First-principles data

Task: estimate the r2SCAN+rVV10 result for the (011) surface plane of NaVCl6 (C2/c) (remark: perhaps lowered by a distortion).
Answer: surface energy γ 0.15 J m⁻²

Task: estimate the r²SCAN result for CsCr3S3 (Fmmm).
Answer: largest atomic magnetic moment 3.00 μB, saturation magnetization 0.00 T, modulus of the electron spin polarization P(EF) 0.00 % and energy of the lowest non-ferromagnetic order relative to the ferromagnetic state -429 meV per magnetic atom

Q: What does r²SCAN give for the (11-26) surface of BaHfS3 (P63/mmc)?
A: The surface energy γ is 0.64 J m⁻².

Q: What does r2SCAN with independent particles and HSE06's gap, at 589 nm give for ordered CuSn0.5Si0.5S2 (P3121) (gap: HSE06, wavelength: 589, thickness: 500)?
A: The real part of the refractive index at 589 nm (provided the direct gap exceeds the photon energy) is 2.95 and the birefringence Δn at 589 nm for a photon energy below the direct gap is 0.095.

Q: What does r²SCAN give for AgPtRhO4 (P2/m)?
A: The ΔHf is -0.59 eV per atom.

Task: estimate the r2SCAN's bands fitted to HSE06's (with spin-orbit coupling) result for rhombohedral dibismuth tritelluride.
Answer: SOC-included HSE06 gap of the input bands 0.09 eV

Task: estimate the r²SCAN result for Sr2AlNbO6 (Fm-3m) (temperature: 300).
Answer: largest principal value of the r2SCAN BTE lattice thermal conductivity tensor at 300 K 8.83 W/(m K), Tr(κL)/3 of the isotopically pure material at 300 K (BTE, r2SCAN functional) 8.84 W/(m K), four-phonon scattering rate of heat-carrying phonons normalized to their total rate at 300 K (Boltzmann equation, r2SCAN functional) 17.9 %, Λ50 at 300 K (phonon BTE, r2SCAN) 6.4 nm, lattice thermal conductivity along the a axis at 300 K from the Boltzmann transport equation with r2SCAN 8.83 W/(m K) and κph(300 K) parallel to b from the Peierls–Boltzmann equation at the r²SCAN level 8.83 W/(m K)

Q: What does r2SCAN+rVV10 give for CsRbAgTaTe4 (P-1)?
A: The ρ_calc is 5.50 g cm⁻³, the energy relative to competing phases is 29 meV atom⁻¹ and the cohesive energy per atom is 3.64 eV per atom.

Q: What does r2SCAN+DMFT at 600 K with a fixed double counting, paramagnetic, with an assumed rate for phonons give for TaFe2Ru9Ga2Al4 (C2/m) (double counting: fixed, bands: r2scan, kelvin: 600) (remark: sensitive to the assumed scattering)?
A: The thermopower at 600 K from DMFT is 46 μV K⁻¹.

Q: What does r2SCAN+rVV10 give for Ba4BiGaSb2O12 (P4/m)?
A: The mean LO-phonon energy ELO is 57 meV and the static dielectric constant ε0 in the Fröhlich polaron model is 27.5.

Q: What does r2SCAN+rVV10 give for the (114) surface plane of scheelite-type NaSmW2O8 (I-4)?
A: The surface energy γ is 0.93 J m⁻².

Q: What does r²SCAN give for the (111) surface plane of PaTa2B3O12 (Fddd)?
A: The surface energy γ is 0.77 J m⁻².